First-principles data

At the r2SCAN level, monoclinic U2CoOs (space group C2) shows a heat of formation of -0.11 eV atom⁻¹.